## SnAu2Mn2Mg [Imm2]
r²SCAN results
remark: not the ground state
V/N: 19.1 Å³ per atom

## GaAu2Zr3 [P4/mmm]
PET-OMat-S (machine-learned potential) results
single-crystal elastic constant C44: 68.27 GPa
ν (Hill average): 0.380
aggregate compressional wave velocity V_P: 3.878 km/s
transverse elastic wave velocity in the polycrystal: 1.708 km/s
θ_D from the mean sound velocity: 213.8 K

## Ca4AsSeSCl [I-4m2], +1% uniaxial strain along [100], other dimensions held
r²SCAN results
average nearest-neighbor distance: 2.871 angstrom
min. Se–1NN distance: 2.920 angstrom
first-shell Se bond distance (max.): 3.041 angstrom

## SnPtScLi [F-43m], +3% biaxial strain in the (001) plane
r²SCAN results
strain energy: 13.71 meV per atom
mean in-plane normal stress in the tension-positive convention: 4.297 GPa